DFT results

When cubic Ru4AlSi3 (Im-3m, no. 229) is calculated with PBEsol, the mass density is 8.62 g/cm³, the formation energy with respect to competing phases is 13 meV/atom and the density of states at the Fermi level is 0.19 per eV per atom. We ran r2SCAN on triclinic Cs4La7Th5Ge10Se14 (P1, no. 1) and found that its mass density is 5.76 g/cm³, its formation energy with respect to competing phases is 148 meV/atom, its E_coh is 4.82 eV per atom and its density of states at the Fermi level is 0.17 per eV per atom. When tetragonal Au2InAlS4 (I-42m, no. 121) is calculated with r2SCAN+rVV10, the mass density is 6.23 g/cm³ and the E_coh is 3.80 eV per atom. When orthorhombic CoTe2 (Pnnm) is calculated with r2SCAN, the mass density is 7.77 g/cm³, the formation energy with respect to competing phases is -34 meV/atom, the E_coh is 3.26 eV per atom and the density of states at the Fermi level is 0.25 per eV per atom. As measured, it has a density of 8 g/cm³ (marcasite, from X-ray cell) and a cohesive energy of 3.1 eV per atom (marcasite, atomization enthalpy at 298 K, emf cell).